First-principles data

* Hf2Ag [I4/mmm]: LDA electronic density of states near the Fermi level (within about 0.2 eV) 0.411 states/eV per atom, mean carrier speed at the Fermi energy 4.998 10⁵ m/s